DFT results

Crystal & Space group & Functional & Result \\
\hline
ScRhGa & Pnma & DFT (r2SCAN) & bare Drude plasma energy 3.38 eV; smallest eigenvalue of the unscreened plasma frequency tensor 2.76 eV; first (lowest) plasmon energy 14.60 eV; total solar absorptance of an opaque surface 45 %; fraction of daylight transmitted by a 10-nm-thick film 24 %; spectral extent of optical hyperbolicity 0.00 eV \\
tetragonal Fe2MnGa & P4/mmm & DFT (r2SCAN) & optical reflectivity R at 450 nm 56 %; optical reflectivity R at 550 nm 59 %; optical reflectivity R at 633 nm 60 %; optical reflectivity R at 650 nm 61 % \\
orthorhombic YRh4Si2 & Pnma & DFT (r2SCAN) & Bader partial charge averaged over Y sites 1.75 e; Bader partial charge averaged over Rh sites -0.78 e; Bader partial charge averaged over Si sites 0.69 e \\
orthorhombic Nb9Mn2Ge8 & Pnma & DFT (r2SCAN) & D(EF) 0.44 per eV per atom \\
orthorhombic La6PdZn5 & Cmmm & DFT (r2SCAN) & elastic modulus c44 23.3 GPa; elastic modulus c55 29.1 GPa; elastic modulus c66 17.0 GPa \\
tetragonal MgZr2Ga9 & P4/mmm & DFT (r2SCAN) & absolute value of eQV_zz/h at the zirconium nucleus 0.859 MHz; highest Zr NQR frequency 0.258 MHz \\
WMnPt14 & P4/mmm & DFT (r2SCAN) & partial DOS of W 5d states at EF per eV and W atom 0.85; partial DOS of Mn 3d states at EF per eV and Mn atom 0.28; partial DOS of Pt 5d states at EF per eV and Pt atom 0.96 \\
GeAsTe & Pnna & r2SCAN+rVV10 & G-modulus 12.9 GPa; Young's modulus 32.3 GPa; Poisson's ratio 0.25; density 5.17 g/cm³; bulk modulus (K) 16.0 GPa; A^U 5.0 \\
monoclinic TiNb2Te4 & C2/m & DFT (r2SCAN) & G-modulus 41.9 GPa; Young's modulus 104 GPa; Poisson's ratio 0.24; density 7.16 g/cm³; bulk modulus (K) 67.6 GPa; A^U 0.38 \\
monoclinic C12H10N4O2 & C2/c & hybrid DFT (HSE06) & calculated electronic band gap 4.65 eV \\
Y3RhPt2Ga2Sn & Amm2 & DFT (r2SCAN) & electron occupation of the 4s subshell per gallium atom 1.2; band center ε_4s − EF of occupied Ga states -6.49 eV; electron occupation of the 4p subshell per gallium atom 2.2; band center ε_4p − EF of occupied Ga states -2.60 eV; electron occupation of the 5s subshell per tin atom 1.3; band center ε_5s − EF of occupied Sn states -7.83 eV \\
LaTa2Ir2 & I4/mmm & DFT (r2SCAN) & interband contribution to ε2 at 0.5 eV 27; interband contribution to ε2 at 0.75 eV 26; interband contribution to ε2 at 1 eV 20; interband contribution to ε2 at 1.25 eV 18; interband contribution to ε2 at 1.5 eV 17; interband contribution to ε2 at 2 eV 21 \\